{"formula": "Ag2Al2TeS3", "sg": "C2", "case": "(110) surface, ending in Te over Al, from the bulk band edges", "xc": "HSE06", "ionization potential [eV]": 6.43}
{"formula": "3R-molybdenum sulfide selenide", "case": "samarium-for-molybdenum substitution, at the defect's most favorable μ limit", "xc": "r2SCAN+rVV10 with HSE06 band edges", "remark": "further charges may be stable", "formation energy with Fermi level at valence band top (charge -1) [eV]": 4.56}
{"formula": "magnesia (MgO)", "case": "sodium–titanium defect pair (Na_Mg–Ti_Mg)", "xc": "HSE06", "binding energy (positive if they attract) (Fermi level at the valence band's top) [eV]": 0.67, "binding energy (positive if they attract) (Fermi level at mid-gap) [eV]": 0.76, "binding energy (positive if they attract) (Fermi level at the conduction band's bottom) [eV]": 0.09, "binding energy (positive if they attract) (between neutral defects) [eV]": 5.19}
{"formula": "Np2 Se5(1 0 1) surface", "sg": "#137", "case": "top layer half a layer of Se, then NpSe", "xc": "r2SCAN", "tensile surface stress averaged over directions [N/m]": 1.5}
{"formula": "CrxTa1−xB2 (x = 0.75)", "sg": "#191", "case": "random-alloy phase", "xc": "r2SCAN", "mixing energy [meV/atom]": 9.3, "interaction parameter [eV per shared site]": 0.148, "density [g/cm³]": 7.11, "volume above Vegard's law [%]": 1.3}
{"formula": "Bi1 O4 Sc1", "sg": "#65", "case": "oxygen vacancy, 4g, (x, y, z) = (0.31, 0, 0), μ_i fixed by the compound's decomposition phases", "xc": "r2SCAN with HSE06 band edges", "remark": "further charges may be stable", "formation energy with Fermi level in mid gap [eV]": 1.04}
{"formula": "C3H4KN7O", "sg": "#4", "xc": "r2SCAN+rVV10", "calculated layer band gap [eV]": 4.30}
{"formula": "silver hexafluoroantimonate(V) (AgSbF6)", "sg": "#206", "case": "silver interstitial, at the defect's most favorable μ limit", "xc": "r2SCAN with HSE06 band edges", "formation energy with Fermi level at valence band top (charge +1) [eV]": -1.54, "formation energy with Fermi level at valence band top (charge -1) [eV]": 5.01}
{"formula": "24R-silicon carbide", "sg": "#160", "case": "electron self-trapping", "xc": "r2SCAN", "remark": "no self-trapped carrier was found", "trapping energy [eV]": 0.00}
{"formula": "K2LiAlP2", "sg": "Ibam", "case": "Co on Li's site, in the growth that favours it most", "xc": "r2SCAN with HSE06 band edges", "remark": "further charges may be stable", "formation energy with Fermi level in mid gap [eV]": 1.09}
{"formula": "germanium(IV) sulfide (GeS2)", "sg": "#137", "case": "antimony-for-germanium substitution", "xc": "r2SCAN+rVV10 with HSE06 band edges", "zero phonon line (electron capture at charge +1) [eV]": 1.14, "relaxation energy (electron capture at charge +1) [eV]": 0.59, "mean phonon energy (electron capture at charge +1) [meV]": 39, "classical barrier to nonradiative capture (electron capture at charge +1) [eV]": 0.13, "emission peak if radiative (electron capture at charge +1) [eV]": 0.55, "emission width at 300 K (electron capture at charge +1) [eV]": 0.45}
{"formula": "calcium dihydrogen diphosphate (CaH2P2O7)", "sg": "#15", "case": "yttrium-for-calcium substitution", "xc": "HSE06", "transition level above valence band (+1/-1) [eV]": 5.54, "transition level below conduction band (+1/-1) [eV]": 2.16}
{"formula": "InBr3", "sg": "R-3", "case": "S on Br's site", "xc": "r2SCAN+rVV10 with HSE06 band edges", "transition level above valence band (+3/+1) [eV]": 0.50, "transition level below conduction band (+3/+1) [eV]": 3.30, "transition level above valence band (+1/0) [eV]": 1.21, "transition level below conduction band (+1/0) [eV]": 2.60, "transition level above valence band (0/-1) [eV]": 1.86, "transition level below conduction band (0/-1) [eV]": 1.94}
{"formula": "rutile TiO2", "sg": "P42/mnm", "case": "vacancy of O next to interstitial H", "xc": "HSE06", "remark": "sensitive to the host's soft mode; v_O–H_i(+3) may not be converged", "binding energy (positive if they attract) (Fermi level at the host's own trapped hole's level) [eV]": -0.04, "binding energy (positive if they attract) (Fermi level at mid-gap) [eV]": -0.04}
{"formula": "cesium sulfamate (CsNH2SO3)", "sg": "#14", "case": "(1 0 0)-oriented surface, top layer H, then O, from the bulk band edges", "xc": "HSE06", "electron affinity [eV]": 0.01}
{"formula": "As2 Ca1 Mg2(10-12) surface", "sg": "#164", "case": "top layer half a layer of Ca, then Mg", "xc": "r2SCAN", "outer atoms move out from slab middle (Ca) [Å]": -0.23}
{"formula": "Hf2 N2 Ti1", "sg": "#12", "case": "dilute limit of Mn doping", "xc": "r2SCAN", "remark": "it replaces Ti; with a chemical potential of -0.54 eV for the replaced atom", "heat of solution from its element [eV]": 0.85}
{"formula": "B2 C2 Ca1", "sg": "#140", "case": "carbon interstitial", "xc": "r2SCAN with HSE06 band edges", "zero phonon line (hole capture at charge -1) [eV]": 0.80, "relaxation energy (hole capture at charge -1) [eV]": 0.15, "mean phonon energy (hole capture at charge -1) [meV]": 84, "lower bound on the Huang Rhys factor (hole capture at charge -1)": 1.8, "classical barrier to nonradiative capture (hole capture at charge -1) [eV]": 0.69, "emission peak if radiative (hole capture at charge -1) [eV]": 0.65}
{"formula": "Ag2 Mg1 Si1 Te4", "sg": "#121", "case": "aluminum-for-silicon substitution", "xc": "r2SCAN+rVV10 with HSE06 band edges", "transition level above valence band (0/-1) [eV]": 0.13, "transition level below conduction band (0/-1) [eV]": 1.29}
{"formula": "Cu3GaAl2Se6", "sg": "C2", "case": "(001) surface, ending in CuAlSe2 over CuGaSe2, CuAlSe2 and CuAlSe2, from the bulk band edges", "xc": "HSE06", "electron affinity [eV]": 3.95}
{"formula": "L12 Mn3Ge", "case": "dilute limit of P doping", "xc": "r2SCAN", "remark": "it replaces Ge; with a chemical potential of -0.48 eV for the replaced atom", "heat of solution from its element [eV]": -0.80}
{"formula": "Fe4 P2 Zr1", "sg": "#136", "case": "dilute limit of Y doping", "xc": "r2SCAN", "remark": "it replaces Zr; with a chemical potential of -2.09 eV for the replaced atom", "heat of solution from its element [eV]": -2.13}
{"formula": "bulk 2H-tungsten disulphide", "case": "migration of the cobalt interstitial, neutral charge state, unpaired electrons: 1", "xc": "RPA+ on HSE06's orbitals", "remark": "The program warned of gap_may_close; this method missed its lab check", "migration barrier (within the (0 0 1) plane) [eV]": 0.90}
{"formula": "La2ZnPdO6", "sg": "P21/c", "case": "La vacancy", "xc": "HSE06", "transition level above valence band (-2/-3) [eV]": 0.94, "transition level below conduction band (-2/-3) [eV]": 2.00}